- rhombohedral Ga8Pt6Ge (space group No. 148): DFT (r2SCAN) mean Bader charge (Pt) -1.08 e, mean Bader charge (Ga) 0.74 e, mean Bader charge (Ge) 0.56 e
- triclinic Fe3Ba3N5 (space group No. 2): DFT (r2SCAN) largest spin moment within a sphere 2.75 μB
- monoclinic GaSbO3 (space group No. 9): DFT (r2SCAN) distance to the next valence band 0.54 eV
- orthorhombic ReYNa2N4 (space group No. 24): DFT (r2SCAN) electrons per atom (filled shells, Y 4d) 1.4, band centre from the valence band top (filled shells, Y 4d) -2.43 eV, electrons per atom (filled shells, Re 5d) 4.2, band centre from the valence band top (filled shells, Re 5d) -4.16 eV, electrons per atom (filled shells, N 2p) 4.1, band centre from the valence band top (filled shells, N 2p) -2.15 eV
- cubic SnCo2Sc (space group No. 225): DFT (r2SCAN) formation energy -0.4 eV per atom
- orthorhombic Ti2PuBaO6 (space group No. 47): r2SCAN+U site moments (Ti) 0.33 μB
- monoclinic Au3Cu2Pd2 (space group No. 12): DFT (r2SCAN) unscreened plasma energy of free electrons 5.92 eV, least unscreened plasma energy over polarisations 5.44 eV, plasmonic quality −ε1/ε2 at 633 nm 0.53, sunlight absorbed by an opaque piece 33 %, daylight through a 10 nm film 30 %, width of hyperbolic range 0.00 eV
- monoclinic Ga2PtBa3 (space group No. 15): DFT (r2SCAN) plasma frequency 1.99 eV, rms Fermi velocity 3.45 ×10⁵ m/s, resistivity times mean free path 46.3 ×10⁻¹⁶ Ω m², lowest plasma frequency 1.30 eV, highest plasma frequency 2.88 eV, resistivity times mean free path along best axis 24.1 ×10⁻¹⁶ Ω m²
- cubic WSnCu6Se8 (space group No. 216): DFT (r2SCAN) nearest neighbours (W–Se) 2.40 Å, nearest neighbours (Cu–Se) 2.41 Å, nearest neighbours (Sn–Se) 2.57 Å
- hexagonal Ir3Ho5 (space group No. 193): DFT (r2SCAN) permittivity at 633 nm (ε1) -3.9, permittivity at 633 nm (ε2) 23
- tetragonal Sn4ZnRh3La2 (space group No. 115), 119Sn Mössbauer spectrum: DFT (r2SCAN) mean isomer shift against CaSnO3 or SnO2 1.68 mm/s
- C14H24N6Rb2 (space group P-1): r2SCAN+rVV10 electron effective mass 9.80 electron masses